Computed values

At the LAK on r²SCAN geometries level, a Zn atom (neighbours O at 1.87, 1.89 and 1.97 Å; nearest metal Ga at 2.95 Å; 2.3 Å from the defect) at an O vacancy (charge +2; the missing O was bonded to 1 In, 1 Ga and 1 Zn; nearest metals Zn at 2.3 Å, Zn at 2.8 Å, Ga at 3.0 Å, Ga at 3.0 Å and In at 3.2 Å) in a-InGaZnO4 (cooling rate 3 K/ps) (remark: such values missed their lab check; a learned potential made the glass) shows a quadrupole coupling C_Q of ⁶⁷Zn of 55.7 MHz and a field-gradient asymmetry η of 0.33.
At the r²SCAN + a Boltzmann size-effect model level, L12 ScGa3 in Pm-3m ((001) top surface, current in that plane and perpendicular to [100], single crystal with fully diffuse surfaces) (remark: not checked against measurements; its bulk resistivity comes from a calculation that missed its lab check) shows a square-wire resistivity at 295 K (5 nm wide) of 32.7 μΩ cm, a square-wire resistivity at 295 K (10 nm wide) of 22.5 μΩ cm and a square-wire resistivity at 295 K (20 nm wide) of 17.3 μΩ cm.
At the transition-state theory on optB88-vdW//r²SCAN+rVV10 level, diethyl disulfide adsorbed on non-crystalline SiO2 with 4.1 surface OH groups per square nanometer (supercell area 1.45 nm², p_gas = 10 Pa) (remark: not checked against measurements; one patch of a glass that a learned potential made; the slab has a lower form) shows a log10 of the equilibrium fractional coverage by the intact molecule, ignoring reactions (250 °C) of -1.4.
At the r2SCAN level, an unsupported nanowire of diameter 0.87 nm with its axis along [110], made of cobalt silicide CoSi2 in No. 225 (18 atoms per unit cell, composition Co6Si12) shows a density of states at the Fermi level of 0.357 states/(eV atom).
According to r²SCAN on r²SCAN+rVV10 geometries, the reaction Si-Si + HF → Si-F + H-Si of one molecule with one Si-Si bond in Si44O66 model of amorphous SiOₓ with x = 1.5 (at one 2.37 Å bond picked for a low product, with the attacked Si bonded to 3 O and 1 Si, and the leaving Si to 2 O and 2 Si at angles of 99°, 109° and 117° to the bond) (remark: not checked against measurements; the glass is a bond-switching model) has an energy of the molecule beside the bond before it reacts (relative to the free gas and the empty glass) of -0.18 eV.
According to RPBE, atomic F adsorbed on Ir(111), with a quarter layer of O in fcc hollows (2×2) (0.98 adsorbates per nm²) (remark: not checked against measurements) has an adsorption energy (negative if bound) of -3.29 eV and an adsorption energy (against half a free F2 molecule) of -2.31 eV.
According to scalar-relativistic LDA, a pair of neutral Rb and Lu atoms in vacuum (state: lowest found, energy reference: free atoms) (remark: not checked against measurements) has an interaction energy (0.8 Å apart) of 540.4 eV, an interaction energy (0.9 Å apart) of 336.1 eV, an interaction energy (1 Å apart) of 214.3 eV, an interaction energy (1.1 Å apart) of 140.4 eV, an interaction energy (1.2 Å apart) of 92.87 eV and an interaction energy (1.3 Å apart) of 62.47 eV.
According to r²SCAN+rVV10//rev-vdW-DF2, the (0001) surface of WAl5 in P6322 (outer planes as cut: Al3/Al2W/Al3/Al2W at depths of 0.0/2.2/4.4/6.6 Å) (remark: not checked against measurements) has a surface energy (at mid-range chemical potentials) of 1.53 J/m².
At the r²SCAN+rVV10//rev-vdW-DF2 level, the reaction Ta(CH3NCH2)(N(CH3)2)* → Ta(N(CH3)2)* + CH3NCH2* on N-terminated ε-TaN(10-11) (remark: this method puts whole depositions too far uphill) shows a reaction energy (each species adsorbed separately) of -0.09 eV.
According to r²SCAN+rVV10, a C atom (bonded to 2 H and O, and to Rh of the surface) of intact adsorbed HCHO on adsorbate-free Rh(111) (adsorbate coverage of 1.01 per nm²) has a bond length C-H of 1.10 Å, a bond length C-O of 1.38 Å, a bond length C-Rh (to the surface) of 2.06 Å and a height above the adsorbate-free surface's top heavy atom of 2.0 Å.
At the PBEsol ΔSCF on r²SCAN+rVV10 geometries level, a Cl atom (bonded to Si of the surface) of reacted Cl2 (split into Cl (on Si) and Cl (with no bond to the surface)) on Si(100)-2×1 surface saturated with H–Si–Si–NH2 dimers, all oriented the same way within a row (adsorbate coverage of 0.85 per nm²) (remark: not checked against measurements; other products may be lower) shows a core-level Cl 2p3/2 binding-energy shift (relative to Cl bonded to Cl in gaseous Cl2) of -4.57 eV.
At the rev-vdW-DF2 level, SiMe2(NMe2)2 adsorbed on bare Ru(0001) (0.99 intact molecules per nm²) (remark: the same calculation in r2SCAN+rVV10 missed its lab check) shows an adsorption energy (negative if bound) of -1.68 eV.